* reaction Ti(CH3)2Cp2* → Ti(CH3)Cp2* + CH3* on Si/Ti-terminated Ti5Si3(0001): optB88-vdW//rev-vdW-DF2 (remark: the same calculation in rev-vdW-DF2 missed its lab check; the program warned about an electronic state) activation energy from the adsorbed reactant 0.89 eV, transition-state energy referenced to the vapor-phase reactant -0.93 eV
* CCO* → CO* + C* on Al/Ru-terminated RuAl(110): optB88-vdW//rev-vdW-DF2 (remark: the same calculation in rev-vdW-DF2 missed its lab check) activation energy from the adsorbed reactant 0.49 eV
* the reaction CH3CH2I* → CH3CHI* + H* on Mo(110) precovered with 5.3 Br per nm², 1.12 nm² cell: rev-vdW-DF2 (remark: this method missed its lab check on clean surfaces' barriers; the layer rearranges into a higher form than its reference, and a lower one may exist; the path may rise further; only an estimate, as no saddle converged; further bonds break past the saddle; the top lies below the separated reactants or products) activation energy from the adsorbed reactant 0.29 eV
* reaction Ni(dmap)2* → Ni(dmap)* + dmap* on Al/Ni-terminated NiAl(110) precovered with 12.2 Al per nm², 1.64 nm² cell, dmap: 1-dimethylamino-2-propoxide: r2SCAN+rVV10//rev-vdW-DF2 (remark: the same calculation in rev-vdW-DF2 missed its lab check on clean surfaces' barriers; the saddle is mainly another motion than the bond's breaking; DFT didn't follow the whole path; further bonds break past the saddle) activation energy from the adsorbed reactant 0.14 eV, transition-state energy referenced to the vapor-phase reactant -2.65 eV
* the reaction NH3* → NH2* + H* on Ru(10-15) precovered with 1.8 (EtCp) per nm², 1.69 nm² cell: rev-vdW-DF2 (remark: this method missed its lab check on clean surfaces' barriers) activation energy from the adsorbed reactant 0.85 eV, Ea,rev (from separately adsorbed products) 1.69 eV
* the reaction Rh(C2H4)2(acac)* → Rh(C2H4)2* + acac* on Rh(111) precovered with 1.3 acac per nm², 1.57 nm² cell, acac: acetylacetonate: rev-vdW-DF2 (remark: this method missed its lab check on clean surfaces' barriers) activation energy from the adsorbed reactant 0.56 eV, TS energy shift, covered minus clean surface, gas-referenced 0.28 eV
* SiH4* → SiH3* + H* on Cl-precovered Ni/Si-terminated NiSi(111) (6.9 Cl/nm²), lateral cell area: 1.16 nm²: optB88-vdW//rev-vdW-DF2 (remark: the same calculation in rev-vdW-DF2 missed its lab check on clean surfaces' barriers) activation energy from the adsorbed reactant 0.49 eV
* the reaction Al(acac)(CH3)2* → Al(acac)(CH3)* + CH3* on Al/Cu-terminated η2-CuAl(001) (axes b < c < a), acac: acetylacetonate: r2SCAN+rVV10//rev-vdW-DF2 (remark: the same calculation in rev-vdW-DF2 missed its lab check) activation energy from the adsorbed reactant 0.37 eV, transition-state energy referenced to the vapor-phase reactant -2.02 eV
* surface step Ni(CH2CHCH2)2* → Ni(CH2CHCH2)(CH2CCH2)* + H* on the Ni termination of δ-Ni2Si(100) (cell axes b < a < c) covered beforehand with 2.9 N(CH3)2 per nm², lateral cell area: 1.05 nm²: optB88-vdW//rev-vdW-DF2 (remark: the same calculation in rev-vdW-DF2 missed its lab check on clean surfaces' barriers; the layer rearranges into a higher form than its reference, and a lower one may exist; an adsorbed state may be short-lived) activation energy from the adsorbed reactant 0.99 eV
* reaction Hf(CH3O)(MeCp)2* → Hf(CH3O)(MeCp)* + (MeCp)* on Si-terminated HfSi(210) (axes b < c < a): r2SCAN+rVV10//rev-vdW-DF2 (remark: the same calculation in rev-vdW-DF2 missed its lab check; DFT didn't follow the whole path) activation energy from the adsorbed reactant 0.73 eV
* O atom transfer from adsorbed CH2C(O)CHC to the Al-terminated Ni2Al3(10-11) surface, leaving CH2CCHC*: RPBE//rev-vdW-DF2 activation energy from the adsorbed reactant 1.37 eV
* the reaction SiH4* → SiH3* + H* on Si-terminated CoSi2(111) precovered with 0.7 iPr-dad per nm², 1.49 nm² cell, iPr-dad: 1,4-diisopropyl-1,4-diazabutadiene: RPBE//rev-vdW-DF2 (remark: DFT didn't follow the whole path; the reactant is unbound in this method, so this means little) activation energy from the adsorbed reactant 0.46 eV
* loss of one F atom from adsorbed CF2O to the Ir(100) surface, leaving CFO* and F*: rev-vdW-DF2 (remark: this method missed its lab check) activation energy from the adsorbed reactant 0.05 eV, transition-state energy referenced to the vapor-phase reactant -0.61 eV
* transfer of one hydrogen atom from SiH2Cl2* to the surface, leaving SiHCl2*, on CoSi(100) (Co/Si-terminated, 4.3 preadsorbed PF3/nm²), lateral cell area: 1.17 nm²: RPBE//rev-vdW-DF2 (remark: the reactant is unbound in this method, so this means little) activation energy from the adsorbed reactant 0.30 eV
* cleavage of CF3CHCHC(CF3)O* into CF3CCHC(CF3)O* and H* on the Al/Cu-terminated (101) surface of θ-phase CuAl2: optB88-vdW//rev-vdW-DF2 (remark: the same calculation in rev-vdW-DF2 missed its lab check; the surface itself rearranges) activation energy from the adsorbed reactant 1.38 eV
* reaction Hf(CH3O)(MeCp)2(CH3)(NH2)* → Hf(CH3O)(MeCp)2(CH3)(NH)* + H* on Hf/N-terminated HfN(100): r2SCAN+rVV10//rev-vdW-DF2 (remark: the same calculation in rev-vdW-DF2 missed its lab check; DFT didn't follow the whole path) activation energy from the adsorbed reactant 1.15 eV